r2SCAN run on hexagonal BaVS3 (P63/mmc), (10-10) surface, ending in BaS over 2 S finished: tensile surface stress τ averaged over in-plane directions = 0.6 N/m